Computed values

Crystal; Case; Method; Remark; Result
vacancy on the Ga site near the interface of SiO₂ and GaN (11̄00); 3.4 Å from interface 2 on the GaN side, site with 4 N neighbors; hybrid DFT (HSE06); "one site in one model; this method missed its lab check"; "vertical level above valence band of GaN (charge -1 to -2) 2.59 eV; relaxation energy after the vertical transition (charge -1 to -2) 0.69 eV; vertical level above valence band of GaN (charge -2 to -1) 1.47 eV; relaxation energy after the vertical transition (charge -2 to -1) 0.44 eV; mass-weighted displacement ΔQ between the charge states (-1/-2) 3.3 amu^½ Å"
V_Al near the interface of coherently strained Al₀.₅Ga₀.₅N on GaN(0001); 1.6 Å into Al₀.₅Ga₀.₅N from interface 1, Ga-face (0001) GaN against Al₀.₅Ga₀.₅N, site bonded to 4 N; hybrid DFT (HSE06); "one site in one model; this method missed its lab check; includes rebonding"; "vertical level above valence band of GaN (charge -2 to -3) 2.91 eV; relaxation energy after the vertical transition (charge -2 to -3) 0.79 eV; vertical level above valence band of GaN (charge -3 to -2) 1.53 eV; relaxation energy after the vertical transition (charge -3 to -2) 0.59 eV; mass-weighted displacement ΔQ between the charge states (-2/-3) 2.4 amu^½ Å"
vacancy on the Ga site near the interface of Al₂SiO₅ and GaN (0001); d = 0.8 Å from interface 1 into GaN, (0001) Ga-face of GaN abutting Al₂SiO₅, NN: 3 N + 1 O; hybrid DFT (HSE06); "one site in one model; this method missed its lab check; includes rebonding"; "vertical level above valence band of GaN (charge -1 to -2) 2.65 eV; relaxation energy after the vertical transition (charge -1 to -2) 0.78 eV; vertical level above valence band of GaN (charge -2 to -1) 1.29 eV; relaxation energy after the vertical transition (charge -2 to -1) 0.58 eV; mass-weighted displacement ΔQ between the charge states (-1/-2) 5.6 amu^½ Å"
an N vacancy near the interface of HfO2 on GaN(0001); 3.5 Å into the GaN from interface 2, the N face, (000-1), of GaN against HfO2, at a site bonded to 4 Ga; hybrid DFT (HSE06); "one site in one model; a metastable level; this method missed its lab check"; "vertical level above valence band of GaN (charge 0 to -1) 3.86 eV; relaxation energy after the vertical transition (charge 0 to -1) 0.82 eV; vertical level above valence band of GaN (charge -1 to 0) 2.17 eV; relaxation energy after the vertical transition (charge -1 to 0) 0.87 eV; mass-weighted displacement ΔQ between the charge states (0/-1) 4.9 amu^½ Å"
N_O defect near the Al₂O₃-on-GaN(0001) interface; depth 1.8 Å in a-Al₂O₃ from interface 2 with the N face (0001̄) of GaN, site with 3 Al neighbours; hybrid DFT (HSE06); "one site in one model; a metastable level; includes a wider rearrangement of the stack; this method missed its lab check"; "vertical level above valence band of GaN (charge +2 to +1) 2.12 eV; relaxation energy after the vertical transition (charge +2 to +1) 1.54 eV; mass-weighted displacement ΔQ between the charge states (+2/+1) 2.4 amu^½ Å"
V_Al near the interface of coherently strained Al₀.₂₅Ga₀.₇₅N on GaN(0001); 6.1 Å into the Al₀.₂₅Ga₀.₇₅N from interface 2, the N-face (0001̄) of GaN against Al₀.₂₅Ga₀.₇₅N, site bonded to 4 N; hybrid DFT (HSE06); "one site in one model; this method missed its lab check"; "vertical level above valence band of GaN (charge -1 to -2) 2.33 eV; relaxation energy after the vertical transition (charge -1 to -2) 0.59 eV; vertical level above valence band of GaN (charge -2 to -1) 1.23 eV; relaxation energy after the vertical transition (charge -2 to -1) 0.51 eV; mass-weighted displacement ΔQ between the charge states (-1/-2) 1.6 amu^½ Å"